First-principles data

At the revTPSS level, SrAuZn (Imma) shows a DOS within ~0.2 eV of EF of 0.603 states/eV per atom.
At the r²SCAN level, B19 TiPd (Pmma) (strained +3.38% in shear between [001] and [100]) shows a DOS within ~0.2 eV of EF of 1.039 states/eV per atom, a mean Fermi speed of 3.230 10⁵ m/s, a total energy per atom referenced to zero strain of 1.693 meV/atom and a shear stress τ of 1.164 GPa.
At the MS1 level, TaZr3CN3 (Pmm2) (remark: doubtful: the k-mesh, or the interpolation on it, may be too coarse) shows a DOS within ~0.2 eV of EF of 0.319 states/eV per atom.
At the r2SCAN+SOC level, AgPdSn2 (P4/mmm) (at the lattice parameters of AgInSn2) shows a DOS within ~0.2 eV of EF of 0.443 states/eV per atom and a mean Fermi speed of 7.023 10⁵ m/s.
According to HSE, SrCa2LaRh (P4/mmm) has a DOS within ~0.2 eV of EF of 0.705 states/eV per atom.
At the vdW-DF-cx level, HfZrNi2 (Amm2) shows a DOS within ~0.2 eV of EF of 0.666 states/eV per atom and a mean Fermi speed of 3.264 10⁵ m/s.
At the r2SCAN+D3(BJ)-ATM level, VAl (Cmmm) shows a DOS within ~0.2 eV of EF of 0.550 states/eV per atom, a mean Fermi speed of 3.914 10⁵ m/s, an intraband plasma frequency ωp (isotropic average) of 4.692 eV and a ρ × λ (directional average) of 11.78 10⁻¹⁶ Ω m².
At the r²SCAN level, GeSiC (P3m1) (at 9 gigapascals) shows a DOS within ~0.2 eV of EF of 0.174 states/eV per atom.